According to LDA, an In dopant on a Sr site (6-fold site) in Sr$_3$SiO$_5$ (P4/ncc) (substituted fraction x = 1/12) (remark: doubtful: it includes the strain energy of another functional's geometry) has a ΔE$_{sub}$ of 4.94 eV. At the HSE06 level, a Sr dopant on a Ba site (14-fold site) in Ba$_2$Mg$_3$Si$_4$ (P$\bar{1}$) (substituted fraction x = 1/8) shows a ΔE$_{sub}$ of 0.20 eV. According to SevenNet-l3i5 (machine-learned potential), a Sn dopant on a Si site in Ni$_6$SiSb (P4/mmm) (substituted fraction x = 1/4) has a ΔE$_{sub}$ of 1.26 eV. At the r2SCAN level, an As dopant on a P site in Y$_4$PSe$_2$S (P2/m) (substituted fraction x = 1/4) shows a ΔE$_{sub}$ of 0.35 eV. According to r2SCAN, a Na dopant on a Ca site (site 2 of 2) in Ca$_2$ScAgTe$_4$ (P2/m) (substituted fraction x = 1/8) has a ΔE$_{sub}$ of 2.09 eV. According to r2SCAN, a Hf dopant on a Ti site in Ti$_3$Zn$_3$N (Fd$\bar{3}$m) (substituted fraction x = 1/12) has a ΔE$_{sub}$ of 0.13 eV. At the PET-MAD-S 1.6 (machine-learned potential) level, a Li dopant on a Mg site in Mg$_3$RhPd$_2$Ga$_3$ (P$\bar{6}$2m) (substituted fraction x = 1/9) shows a ΔE$_{sub}$ of 0.14 eV. According to SG4, Si substituting for As (site 3 of 4) in Al4As3Sb (Cm) (1 in 12) has a ΔE$_{sub}$ of 1.65 eV. According to PBEsol, a Pb dopant on a Ta site in TaW$_7$ (P4/mmm) (substituted fraction x = 1/4) has a ΔE$_{sub}$ of 3.73 eV. At the HSE06+D3(BJ) level, Se substituting for O (2-fold site) in CuSO3 (C2/m) (1 in 18) (remark: doubtful: it includes the strain energy of another functional's geometry) shows a ΔE$_{sub}$ of 2.56 eV. At the r2SCAN+rVV10 level, a Fe dopant on an Al site (site 2 of 2) in D022 NbAl$_3$ (I4/mmm) (substituted fraction x = 1/27) shows a ΔE$_{sub}$ of 1.30 eV. According to vdW-DF3-opt1, an As dopant on a P site in NaHgPO$_4$ (Cmcm) (substituted fraction x = 1/4) has a ΔE$_{sub}$ of 4.30 eV.